First-principles data

detachment of the CCHCHCHCH ring from Rh(cyclo[CCHCHCHCH])(CH₂CHCHCH₂)* on Rh(100), with the ring and Rh(CH₂CHCHCH₂) both remaining adsorbed / rev-vdW-DF2 / d(Rh–C) at the transition state for the bond being cleaved 2.96 Å / magnitude of the TS imaginary frequency with the slab atoms held fixed 45 cm⁻¹ / transition-state net Bader charge of the adsorbate -0.36 e / ZPE correction to the forward barrier -0.02 eV